Simulation summary

## CsHg$_3$Bi (Cmcm), (011) surface plane
r2SCAN+rVV10 results
surface formation energy: 0.42 J m⁻²

## YAlC (Cmcm)
r²SCAN results
theoretical band gap: 0.00 eV

## LaBiSe (P4/nmm)
r²SCAN results
magnetization M: 0.00 μ_B/atom

## DySe (Fm-3m)
r²SCAN results
remark: 4f moments left out
magnetization M: 0.00 μ_B/atom